Crystal  Symmetry  Case  Functional  Remark  Result
Ir5Rh4Co  P4/mmm  -  HSE06  doubtful: it includes the strain energy of another functional's geometry  E_form 0.0 eV per atom
BaCoAuP  P4/nmm  (100) surface, 7.6 Å film  BEEF-vdW  -  D(E) averaged from about 0.2 eV below to about 0.2 eV above EF 0.502 states/eV per atom; maximum atom-resolved spin moment 0.000 Bohr magnetons